First-principles data

According to r2SCAN+rVV10 shifted to the HSE06 gap, C₄HClN₂S₂ (space group #14) has a RI (long-wavelength limit) of 2.11, an ε∞ of 4.44, a real refractive index (589 nm) of 2.48, a long-wavelength birefringence of 0.802, a birefringence at 589 nm of 1.339 and a direct absorption onset at α = 1 μm⁻¹ of 2.34 eV. According to r2SCAN shifted to the HSE06 gap, WSr₂BaO₆ (space group #14) has a RI (long-wavelength limit) of 1.99, an ε∞ of 3.98, a real refractive index (589 nm) of 2.05, a long-wavelength birefringence of 0.029, a birefringence at 589 nm of 0.033 and a V-number of 27. At the r2SCAN+U+rVV10 shifted to the HSE06 gap level, Fe₂KRbBr₈ (space group #2) shows a RI (long-wavelength limit) of 1.81, an ε∞ of 3.29, a real refractive index (589 nm) of 1.92, a long-wavelength birefringence of 0.032, a birefringence at 589 nm of 0.041 and a V-number of 8.2. According to r2SCAN+rVV10 shifted to the HSE06 gap, NaCrGeSe3 (space group P21/m) has a RI (long-wavelength limit) of 3.03, an ε∞ of 9.17, a real refractive index (589 nm) of 3.60, a long-wavelength birefringence of 0.580, a birefringence at 589 nm of 0.907 and a direct absorption onset at α = 1 μm⁻¹ of 1.41 eV. At the r2SCAN+rVV10 shifted to the HSE06 gap level, K₃HSe (space group #221) shows a RI (long-wavelength limit) of 1.85, an ε∞ of 3.44, a real refractive index (589 nm) of 1.93, a V-number of 15, a direct absorption onset at α = 1 μm⁻¹ of 3.99 eV and a calculated offset of the absorption onset above the band gap of 0.01 eV. At the r2SCAN+U shifted to the HSE06 gap level, Fe₂Mn₃Li₅O₁₀ (space group #2) shows a RI (long-wavelength limit) of 2.17, an ε∞ of 4.71, a real refractive index (589 nm) of 2.31, a long-wavelength birefringence of 0.084, a birefringence at 589 nm of 0.216 and a V-number of 8.1. At the r2SCAN shifted to the HSE06 gap+SOC level, Bi₃SbS₆ (space group #11) shows a RI (long-wavelength limit) of 3.57, an ε∞ of 12.8, a real refractive index (589 nm) of 4.40, a long-wavelength birefringence of 0.355, a birefringence at 589 nm of 0.597 and a direct absorption onset at α = 1 μm⁻¹ of 1.34 eV. According to r2SCAN shifted to the HSE06 gap, Tl₃InAs₂O₈ (space group #12) has a RI (long-wavelength limit) of 2.07, an ε∞ of 4.30, a real refractive index (589 nm) of 2.15, a long-wavelength birefringence of 0.085, a birefringence at 589 nm of 0.102 and a V-number of 19. At the r2SCAN+rVV10 shifted to the HSE06 gap level, C₈H₁₀Cl₂N₆Zn (space group #15) shows a RI (long-wavelength limit) of 1.77, an ε∞ of 3.12, a real refractive index (589 nm) of 1.81, a long-wavelength birefringence of 0.294, a birefringence at 589 nm of 0.323 and a V-number of 24. According to r2SCAN+rVV10 shifted to the HSE06 gap, C₇H₆NNaO₃S₂ (space group #19) has a RI (long-wavelength limit) of 1.84, an ε∞ of 3.37, a real refractive index (589 nm) of 1.90, a long-wavelength birefringence of 0.219, a birefringence at 589 nm of 0.271 and a V-number of 15. At the r2SCAN shifted to the HSE06 gap level, PdTl₃Na₃O₈ (space group #166) shows a RI (long-wavelength limit) of 2.22, an ε∞ of 4.95, a real refractive index (589 nm) of 2.36, a long-wavelength birefringence of 0.245, a birefringence at 589 nm of 0.294 and a direct absorption onset at α = 1 μm⁻¹ of 3.10 eV. According to r2SCAN+rVV10 shifted to the HSE06 gap, K3AgMgCl6 (space group R-3m) has a RI (long-wavelength limit) of 1.62, an ε∞ of 2.61, a real refractive index (589 nm) of 1.63, a long-wavelength birefringence of 0.020, a birefringence at 589 nm of 0.021 and a V-number of 47.